DFT results

According to HSE06 (partly with r²SCAN force constants) + T-matrix and Boltzmann transport, an As-for-Zn substitution (AsZn) in GaInO4Zn in R3m (ordered approximant, net defect charge +3 e, 1×10²⁶ defects/m³, e-ph scattering omitted) (remark: the same calculation in r2SCAN missed its lab check on dopants that give free carriers; the defect's scattering is probably a little low; the real, disordered material conducts heat much less well) has an average inverse phonon lifetime due to defects at 0.5 THz of 0.10 ns⁻¹ and an average inverse phonon lifetime due to defects at 1 THz of 2.4 ns⁻¹.
At the r²SCAN + T-matrix and Boltzmann transport level, a W-for-C substitution (WC) in 4H-CSi (polytype 4H, h site, charge q = +2, relaxed off-site into a configuration resembling W_i–V_C, free-carrier scattering omitted, defect density 1e20/cm³) (remark: this method missed its lab check on dopants that give free carriers; the defect's scattering is probably a little low) shows an average inverse phonon lifetime due to defects at 2 THz of 12 ns⁻¹, an average inverse phonon lifetime due to defects at 3 THz of 76 ns⁻¹, an average inverse phonon lifetime due to defects at 4 THz of 280 ns⁻¹, an average inverse phonon lifetime due to defects at 6 THz of 260 ns⁻¹, an average inverse phonon lifetime due to defects at 8 THz of 240 ns⁻¹ and an average inverse phonon lifetime due to defects at 12 THz of 200 ns⁻¹.
According to HSE06 (partly with r²SCAN force constants) + T-matrix and Boltzmann transport, a vanadium-for-Zn substitution in OZn (q = +1, S = 2/2, without phonon–carrier scattering, n_def = 1×10²⁰ cm⁻³) (remark: the same calculation in r2SCAN missed its lab check on dopants that give free carriers; the defect's scattering is probably a little low; leaves out scattering by the defect's spin or reorientation; the longest shear waves are probably too slow) has an average inverse phonon lifetime due to defects at 0.5 THz of 0.0094 ns⁻¹ and an average inverse phonon lifetime due to defects at 1 THz of 0.099 ns⁻¹.